Calculated properties

LAK ΔSCF on r2SCAN geometries predicts that an O atom (of a hydroxyl; neighbours Ga at 2.02 Å (which has 5 O), Ga at 2.08 Å (4 O), Zn at 2.10 Å (5 O); H at 0.971 Å; 0.97 Å from the defect) at an O vacancy holding two H (charge +2; as one H on metal and a hydroxyl; the missing O was bonded to 1 In and 2 Ga; nearest metals Ga at 1.9 Å, Ga at 2.1 Å, In at 2.3 Å, Zn at 2.9 Å and Zn at 3.1 Å) in amorphous InGaZnO4 (remark: a learned potential made the glass; includes a lasting rearrangement of the glass; without the cell's charged background, about 0.2 eV higher per unit of positive charge) has a ΔBE(O 1s) relative to the O mean in the defect-free film of 2.02 eV.